Calculations on CoCp(CO)2 adsorbed on Ir(111), with a quarter layer of O in fcc hollows (2×2) (molecularly adsorbed at 0.98 per nm²) with rev-vdW-DF2 (remark: not checked against measurements; partly dissociated, with a bond stretched by over 18%; at best metastable, as a reacted form is lower in r2SCAN+rVV10; a bond of the surface opens) yield an electronic adsorption energy ΔE_ads, exothermic negative of -2.03 eV.
Calculations on a vacancy of C in C (Fd-3m) (net spin 3 μB at charge -1 and 2 μB at charge -2) with HISS yield a total mass-weighted distortion ΔQ (-1/-2) of 0.36 amu^½ Å and a maximum atomic displacement between charge states -1 and -2 of 0.03 Å.
Calculations on the reaction Mo(C6H6)2 → C12H11Mo* + H* (by C-H scission) on Co(0001) (clean surface) (0.84 nm² periodic slab model) with RPBE//r2SCAN+rVV10 (remark: r2SCAN+rVV10 missed its lab check on barriers; a higher saddle may lie on the way; crowded by its periodic images; the adsorbed molecule has a nearly broken bond) yield a reaction barrier from the adsorbed state of 1.11 eV.
Calculations on the gas-phase dissociative ionization e⁻ + YCl2(SMe) → YCl(SMe)⁺ + Cl + 2 e⁻ with B2GP-PLYP-D3(BJ)//ωB97X-D3(BJ) (remark: not checked against measurements) yield a thermochemical threshold at 0 K of 11.43 eV.
Calculations on gaseous HfOBr⁻ (anion of: bromooxohafnium) with ωB97M-V//ωB97X-D3(BJ) yield a ground state multiplicity M of 1.
Calculations on the isolated neutral Si–Se diatomic system (classical trajectories on the repulsive branch of the lowest potential curve found, at the stated c.m. energy) with scalar-relativistic PBE0 (remark: not checked against measurements) yield a transport cross section at 100 eV of 3.44 Å², a transport cross section at 300 eV of 1.96 Å², a transport cross section at 1000 eV of 0.990 Å² and a transport cross section at 3000 eV of 0.457 Å².
With r2SCAN+rVV10, we obtain for polar orthorhombic (Pca21) ZrO2 with Gd on 6.25% of the cation sites, Ge on 3.12% of the cation sites and compensating vacancies on 1.56% of the O sites (stress-free, one quasi-random Zr29Gd2GeO63 cell, uniform polarization reversal through the tetragonal structure) (remark: 4f levels left out) a VTS per cation of 34.28 Å3 and a theoretical band gap (at the transition state) of 4.09 eV.
With non-spin-polarized r2SCAN+rVV10//rev-vdW-DF2 in VASP, we obtain for the reaction SiH2CH3* → CH3* + SiH2* on TiSi(210) (remark: the same calculation in rev-vdW-DF2 missed its lab check; these minima needn't be the lowest) a forward barrier height from the neighboring reactant-side minimum to the saddle point of 1.025 eV and an activation energy for the back reaction from the local minimum just after the saddle point of 0.325 eV.
With ωB97M-V/C-PCM//B3LYP-D4, we obtain for the aqueous cleavage of the Si-O bond of Si(CH3)2-O in the ring Si(CH3)2O(SiH2O)2 (a cluster model of a low-k organosilicate) by HF (1 M etchant, 3 more waters treated explicitly, associative channel) (remark: this method missed its lab check) an activation free energy at 25 °C (largest rise from the reactants or any earlier minimum) of 103.4 kJ mol⁻¹ and a log10 of the per-bond transition state theory rate in s⁻¹ at 25 °C in 1 M etchant of -5.3.
Calculations on an As_O center in α-aluminium oxide (R3̄c, rhombohedral) (charge 0, spin 1/2, about C2 symmetry, nucleus: As with 4 Al at 2.15 to 2.28 Å, part of the defect and with the most spin) with HSE (remark: the isotropic part lacks core polarization; in a test radical the isotropic part was over 25% off the all-electron value) yield an A_iso(⁷⁵As) of 3.35 MHz and a ⁷⁵As dipolar hyperfine coupling A_dip (A∥ = A_iso + 2A_dip) of 263 MHz.
With B2GP-PLYP-D3(BJ)//ωB97X-D3(BJ), we obtain for the gas-phase DEA reaction CHClBrI + e⁻ → CClBrI⁻ + H (remark: not checked against measurements) a thermochemical threshold at 0 K of 1.63 eV.
With r2SCAN+rVV10, we obtain for MeOH adsorbed on hydroxylated anatase TiO2(001), with 4.7 terminal OH per nm² (molecularly adsorbed at 0.78 per nm²) (remark: the real surface's reconstruction is left out) a net charge of the adsorbed species by Bader partitioning of 0.04 e and a shift in the local vacuum level above the surface upon adsorption of -0.06 eV.